First-principles data

With r²SCAN+rVV10, we obtain for polar orthorhombic (Pca21) ZrO2 with Sc on 6.25% of the cation sites and F on 3.12% of the anion sites (stress-free, one quasi-random Zr30Sc2O62F2 cell) an effective coordination of Sc atoms of 6.9, a mean bond length of scandium atoms of 2.150 Å, an effective coordination of Zr atoms of 6.7, a mean bond length of zirconium atoms of 2.145 Å, an effective coordination of O atoms of 3.4 and a mean bond length of oxygen atoms of 2.142 Å.